According to ωB97M-V/SMD//B3LYP-D4, H$_3$O⁺-mediated Si–O bond hydrolysis in Si(CH$_3$)(OH)$_2$–OH (low-k SiCOH cluster model) in aqueous solution (3 additional explicit water molecules, 1 M etchant, associative mechanism) (remark: this method missed its lab check; probably too high, as the hydronium must stay beside the bond) has an electronic energy of the entrance-channel complex relative to the separated-reactant asymptote of -39.5 kJ/mol, a TS1 electronic energy relative to infinitely separated reactants (Si-O bond forming, H transferring) of 11.0 kJ/mol, an adduct-intermediate electronic energy measured from the reactants at infinite separation of -2.0 kJ/mol, an E$_{elec}$(TS2, Si–O breaking and H transfer) − E$_{elec}$(separated reactants) of 11.0 kJ/mol and an electronic energy of the product complex relative to the isolated reactants of -40.4 kJ/mol.